| formula | system | theory | remark | C_Q(¹⁷O) [MHz] | EFG tensor asymmetry |
|---|---|---|---|---|---|
| a-InGaZnO4 (low density, 5.24 g/cc) | O atom (bonded to 3 Zn; 2.98 Å from the defect) at an O vacancy (charge 0; the missing O was bonded to 1 In, 1 Ga and 1 Zn; nearest metals Ga at 1.5 Å, Zn at 1.7 Å, In at 2.3 Å, Zn at 3.0 Å and Zn at 3.2 Å) | DFT (r2SCAN) | such values missed their lab check; a learned potential made the glass; the structure isn't a minimum in HSE06; the sign means little, as η is near 1 | 3.19 | 0.97 |